First-principles data

1. SnSiO4 (P-421m), (100) surface, 6.8 Å film: rigid-ion Morse (force field) surface energy per unit area 1.56 J m⁻²
2. HfTi3O8 (Cm), substitutional Nb on the Ti site (NbTi) (11-fold site), 11.1% Nb: GGA-PBEsol lattice parameter along the a axis 12.41 Å, b 3.827 Å, cell length c 6.668 Å, d_avg (doped site to nearest atom) 1.806 Å, lattice volume change on a per-atom basis 1.235 %